When Na adsorbed on free-standing single-layer 2H-WSe₂ is calculated with dielectric-dependent range-separated hybrid r2SCAN (remark: a charge is only barely stable), the stable charge state at midgap Fermi level is 1 e, the maximum stable charge state is 1 e and the lowest accessible stable charge state q is -1 e.
We ran dielectric-dependent range-separated hybrid r2SCAN on cobalt atom replacing molybdenum next to a missing sulfur atom in a free-standing 2H-MoS₂ monolayer (remark: a charge is only barely stable) and found that its stable charge state at midgap Fermi level is 0.00 e, its maximum stable charge state is 1 e and its lowest accessible stable charge state q is -2 e.
We ran rev-vdW-DF2 on C on B's site beside C on N's site in free-standing monolayer h-BN and found that its stable charge state at midgap Fermi level is 0.00 e.
When the intralayer W interstitial in freestanding monolayer 2H-WS₂ under 4% biaxial tensile strain is calculated with dielectric-dependent range-separated hybrid r2SCAN, the stable charge state at midgap Fermi level is 0.00 e, the maximum stable charge state is 1 e and the lowest accessible stable charge state q is 0.00 e.